[BEEF-vdW] Ta8Al [I4/mmm, #139]: calculated E_gap = 0.00 eV
[DFT (r2SCAN)] CsRb3K2As2 [P3m1, #156], +2% axial strain along [0001] at fixed cross-section (remark: without LO-TO splitting): highest phonon wavenumber at q = 0 (without LO–TO splitting) = 127 cm^-1
[r2SCAN+SOC] Zr5TiSn2 [I4/mmm, #139]: calculated E_gap = 0.00 eV
[rVV10] ScBiSb2Se2Te4 [Pm, #6]: shear modulus (VRH average) = 18.84 GPa, Hill-averaged Young's modulus = 47.35 GPa, Γ-point frequency of the computational cell's topmost phonon branch = 209.9 cm^-1, enthalpy of mixing ΔH_mix from the Pm end members ScSb3Se2Te4 and ScBi3Se2Te4 = -0.747 meV per atom, polycrystalline Poisson's ratio ν (Hill average) = 0.257
[optB88-vdW] Hg2STe [P3m1, #156]: lowest zone-center optical phonon frequency (negative if imaginary) = 10.76 cm^-1
[DFT (r2SCAN)] Ca2S3O3 [C2, #5] (remark: doubtful): ε∞ (isotropic average) = 5.609, long-wavelength refractive index n∞ averaged over polarisation directions = 2.368
[r2SCAN+D3(BJ)-ATM] SrCaZr2N4 [P4mm, #99] (remark: doubtful): electron effective mass = 0.37 m_0
[hybrid DFT (HSE06)] PdCuPO [P4/nmm, #129]: ΔHf = -0.17 eV per atom
[MACE-MPA-0 (machine-learned potential)] Sr2NiCuSb2 [P-6m2, #187], +2.4% biaxial strain parallel to (0001) (remark: without LO-TO splitting): highest phonon wavenumber at q = 0 (without LO–TO splitting) = 152 cm^-1
[optB88-vdW] Au4TeSe5 [I4/m] (remark: doubtful: it includes the strain energy of another functional's geometry): ΔHf = 0.09 eV per atom
[DFT (r2SCAN)] β-SbO2 [C2/c]: average Sb-site bond length (first coordination sphere) = 2.040 Å
[PBEsol+DMFT] CoPt4Ni [P4/mmm]: largest local d moment surviving at long times in the paramagnet = 1.326 μB, largest instantaneous d-shell magnetic moment = 1.802 μB, quasiparticle mass renormalization = 2.090